Calculated properties

hexagonal lanthanum oxide, Mg<sub>La</sub> by DD-RSH-CAM (remark: r2SCAN misplaces the host's 4f levels; the host's gap may be too wide; this method missed its lab check) → ε(+/2+) − E<sub>v</sub> 1.51 eV, E<sub>c</sub> − ε(+/2+) 4.72 eV, ε(-/+) − E<sub>v</sub> 2.09 eV, E<sub>c</sub> − ε(-/+) 4.14 eV
monoclinic IGZO (InGaZnO<sub>4</sub>) in P2/m, (F<sub>i</sub> + Mg<sub>Zn</sub>) complex, cation-ordered structure, total magnetic moment 1 μB for q = 0 and 0 μB for q = -1 by DD-r2SCAN (remark: the same atoms are lower as another defect; such values missed their lab check) → FWHM at 0 K of the luminescence from electron capture by a centre of charge 0 0.49 eV
hydroxylated monoclinic HfO<sub>2</sub> (-111) with terminal and bridging OH densities of 2.3 and 2.3 nm⁻² respectively, reaction O-H* + SiH3Cl → O-SiH3* + HCl (first ligand exchange), simulation box cross-sectional area: 1.31 nm2 by r2SCAN+rVV10 → E<sub>HOMO</sub> (slab, vs. vacuum, before reaction) -7.02 eV, slab LUMO energy relative to vacuum before the reaction step -2.18 eV
amorphous InGaO_x (In/Ga = 2/1), In atom (with a share of the trapped electrons; neighbours O at 2.20, 2.22, 2.27, 2.30 and 2.44 Å; nearest metal Ga at 2.93 Å; 2.07 Å from the defect) at an O vacancy (charge 0; the missing O was bonded to 1 In and 2 Ga; nearest metals Ga at 1.5 Å, In at 2.1 Å, Ga at 2.1 Å, In at 3.0 Å and In at 3.5 Å) by LAK on r2SCAN geometries (remark: such values missed their lab check, which had only other elements; a learned potential made the glass) → ¹¹⁵In quadrupolar coupling constant C_Q 161 MHz, quadrupolar asymmetry parameter η<sub>Q</sub> 0.61
pristine Ni(111), ordered monolayer of the phosphonic acid C12H24F3O3P (R-PO(OH)2 → RPO3H* + ½ H2, R = 12,12,12-trifluorododecyl), coverage 3.21 molecules nm⁻², 1 per surface cell by rev-vdW-DF2 → number of gauche defects in the tails 0 per cell, average number of molecule–surface bonds 2 per molecule, average O–Ni bond length (molecule–surface) 1.97 angstrom
monoclinic zirconia in P2<sub>1</sub>/c, Sc<sub>Zr</sub>, charge +1, spin 1, about C1 symmetry, nucleus: O with 1 Sc at 2.16 Å and 2 Zr at 2.19 to 2.26 Å, with the most spin by DD-PBE0 on HSE06 geometries (remark: a lower, rearranged state exists) → ¹⁷O Fermi contact term -20.2 MHz, anisotropic ¹⁷O hyperfine coupling constant b (A∥ = a + 2b) -60.2 MHz, ¹⁷O quadrupole coupling constant -14.4 MHz, net spin within the atom's Voronoi cell 0.814 electrons
the aqueous cleavage of the Si-O bond of Si(OH)2-O in the ring Si(OH)2O(SiH2O)3 (a cluster model of SiO2) by two HF, 3 further explicit waters, etchant at 1 mol/L, its parts already together, associative path by B3LYP-D4/C-PCM (remark: this method missed its lab check) → Gibbs free energy at 25 °C of the upper point relative to the lower point (points taken from the ωB97M-V barrier) 59.3 kJ/mol
CoCl<sub>2</sub>(10-14) surface with one added formula unit of CoCl<sub>2</sub>, reaction Co(hfac)* + Cl* + Hhfac(g) → Co(hfac)2* + HCl(g) at the added Co atom (originally bonded to 4 Cl), periodic surface cell, 1.49 nm² in area by r2SCAN+rVV10 (remark: not checked against measurements) → ΔE<sub>uptake</sub> of the ligand -0.06 eV
Ni/Au(111) (single adatom, 1.5% biaxial compression) by r2SCAN+rVV10 (remark: this method missed its lab check on metal adatoms) → adsorption energy relative to the free atom (negative = bound) -2.986 eV
layered hexagonal (held flat) AlN with Zn on 16.7% of the cation sites and Zr on 16.7% of the cation sites, clamped to the wurtzite phase's (0001) plane at +3% biaxial strain, one quasi-random Al32Zn8Zr8N48 cell by r2SCAN+rVV10 → effective CN of N 3.9, mean interatomic distance from N to its bonded neighbors 1.949 angstrom
cubic niobium carbide (NbC) in Fm-3m, vacancy-assisted Mn migration, replacing carbon, with a carbon-site vacancy as its partner by RPBE on r2SCAN geometries (remark: not checked against measurements; the ideal crystal is unstable in this method) → impurity–vacancy binding energy (positive if attractive) 0.36 eV
beta-gallium oxide in C2/m, (V<sub>Ga</sub> + Be<sub>Ga</sub>) complex, charge -1, spin 1/2, on the Ga site with 4 O at a mean 1.84 Å and the Ga site with 6 O at a mean 2.00 Å, about C1 symmetry, nucleus: Ga with 6 O at 1.89 to 2.20 Å, 2.2 Å from the atom with the most spin by PBEsol on HSE06 geometries (remark: this charge is never the stable one; the ground state is unsure; the isotropic part lacks core polarization) → ⁶⁹Ga isotropic hyperfine coupling -16.8 MHz, dipolar hyperfine coupling T(⁶⁹Ga) (A∥ = A<sub>iso</sub> + 2T) 1.44 MHz
β-silicon nitride, (Mg<sub>Si</sub> + Mg<sub>Si</sub>) complex, defect charge of -2 by r2SCAN → Bader charge of one N atom 1.4 Å from the defect center -1.47 e, Bader charge of one N atom 2.0 Å from the defect center -2.30 e, 2-atom average QTAIM charge for the lower-valued of 2 kinds of N site 2.6 Å from the defect centre -2.29 e, partial charge q from Bader analysis of one N atom 2.6 Å away from the defect center, the higher in signed value of 2 types there -1.65 e, average Bader charge of 2 N atoms 3.0 Å from the defect center -2.29 e, Bader charge of one N atom 3.2 Å from the defect center -2.28 e
orthorhombic dinickel silicide (Ni<sub>2</sub>Si) in Pnma, freestanding nanowire (growth direction [100], diameter 0.81 nm), 24 atoms per unit cell, composition Ni<sub>16</sub>Si<sub>8</sub>, T = 300 K, transport along the wire axis, projected onto atomic spheres by r2SCAN (remark: partly reconstructed from the ideal cut; very sensitive to the Fermi level) → proportion of the total ballistic conductance G<sub>bal</sub> on atoms with reduced coordination 80.0 %
bare Co(0001), surface Co atom (bonded to H and 9 Co, and to O of the adsorbate; 0.1 Å above the adsorbate-free surface's top heavy atom) beside the adsorbed product of the step OH* → O* + H* (earlier: OH is adsorbed alone), coverage 1.19 per nm² by PBEsol ΔSCF on r2SCAN+rVV10 geometries (remark: its calibration, in a metal, may not carry over; the product may have lower forms; about the mean of a spin-split line) → Co 2p3/2 core-level binding energy relative to E<sub>F</sub> (calibrated against one experimental peak) 778.30 eV
the reactant complex of the gas-phase abstraction Ni(Me-amd)2 + CH3 → Ni(CH3NC(CH3)NCH2)(Me-amd) + CH4, doublet; Me-amd: N,N'-dimethylacetamidinate by ωB97X-D3(BJ) → distance between the C and H atoms whose bond is broken in the reaction 1.12 angstrom, Mayer bond index of the C-H bond that the reaction cleaves 0.87, C-H internuclear distance for the bond formed in going from reactants to products 2.75 angstrom, Mayer bond index of the C-H bond that the reaction creates 0.00
indium phosphide (InP), Ga<sub>P</sub>, charge -1, spin 1/2, about C1 symmetry, nucleus: P with 4 In at 2.56 to 2.57 Å, 4.24 Å from the atom with the most spin by DD-PBE0 on HSE06 geometries → net spin within the atom's Voronoi cell 0.057 electrons
C54-TiSi<sub>2</sub>(111) surface step SiH<sub>3</sub>N(CH<sub>3</sub>)<sub>2</sub>(a) → SiH<sub>2</sub>N(CH<sub>3</sub>)<sub>2</sub>(a) + H(a) (Si-terminated, 1.7 C<sub>6</sub>H<sub>6</sub>/nm² preadsorbed), slab area 1.82 × 10⁻¹⁴ cm² per cell by harmonic transition-state theory on rev-vdW-DF2 (remark: this method missed its lab check on clean surfaces' barriers; may be too fast, as any rise to the separated fragments isn't counted) → base-10 logarithm of the forward reaction rate constant in s⁻¹ at 200 °C 12.9, base-10 logarithm of the forward reaction rate constant in s⁻¹ at 300 °C 13.0, base-10 logarithm of the forward reaction rate constant in s⁻¹ at 400 °C 13.0
β-PbF<sub>2</sub> (111) surface, reaction PbI* + F* + SiI4(g) → PbI2* + SiFI3(g) at a top Pb atom (originally bonded to 7 F), periodic surface cell, 1.35 nm² in area by rev-vdW-DF2//r2SCAN+rVV10 (remark: not checked against measurements; may include a rearrangement of the surface) → ΔE<sub>uptake</sub> of the ligand -0.96 eV
α-quartz silica, (Cu<sub>i</sub> + C<sub>O</sub>) complex, charge +2, spin 1/2, about C1 symmetry, nucleus: Cu with 2 O at 1.86 to 1.89 Å and 1 C at 2.11 Å, part of the defect, 2.11 Å from the atom with the most spin by PBEsol on HSE06 geometries (remark: transition-metal guests' couplings missed their lab check; may be spin-contaminated; the orbital term is left out, and may be large) → anisotropic part (A∥ − A<sub>iso</sub>)/2 of the ⁶³Cu hyperfine interaction -40.1 MHz
monolayer h-BN, reaction ZnEt2 → ZnEt* + Et* (dissociative adsorption), 1.35 nm² cell by transition-state theory on RPBE//r2SCAN+rVV10 (remark: r2SCAN+rVV10 missed its lab check on barriers) → log10 of the reaction rate per free site (s⁻¹) from the gas phase at 1 Torr and 100 °C -29.1, log10 of the reaction rate per free site (s⁻¹) from the gas phase at 1 Torr and 200 °C -22.9, log10 of the reaction rate per free site (s⁻¹) from the gas phase at 1 Torr and 300 °C -18.9, log10 of the reaction rate per free site (s⁻¹) from the gas phase at 1 Torr and 400 °C -16.1
a Ge dangling bond (backed by two Ge and one Si) near the interface of SiO2 on relaxed Si0.25Ge0.75(001), 0.5 Å into the Si0.25Ge0.75 from interface 2, total charge 0, reaction: Ge-H + H2O → Ge-OH + H2 by HISS (remark: one path at one site in one model; not checked against measurements) → energy of the reaction's starting structure, taking the isolated uncharged passivated site plus H<sub>2</sub>O in vacuum as zero -0.11 eV, transition-state energy relative to the isolated neutral passivated site and gas-phase H<sub>2</sub>O 2.09 eV
α-alumina, (Y<sub>Al</sub> + Mg<sub>Al</sub>) complex, charge +1, spin 1, about C1 symmetry, nucleus: Mg with 5 O at 1.88 to 2.41 Å, part of the defect, 2.51 Å from the atom with the most spin by DD-PBE0 on HSE06 geometries (remark: the isotropic part lacks core polarization) → isotropic HFCC of magnesium-25 2.41 MHz, anisotropic ²⁵Mg hyperfine coupling constant b (A∥ = a + 2b) -0.10 MHz
reaction Ir(MeCp)(chd)* → Ir(cyclo[CH2CHCHCHCHCH])(MeCp)* + H* on Ir(211) precovered with 7.7 CO per nm², 1.82 nm² cell, chd: 1,3-cyclohexadiene by optB88-vdW//rev-vdW-DF2 (remark: the same calculation in rev-vdW-DF2 missed its lab check on clean surfaces' barriers; the clean surface's value is doubtful; it binds differently on the clean surface) → TS energy shift, covered minus clean surface, gas-referenced 2.23 eV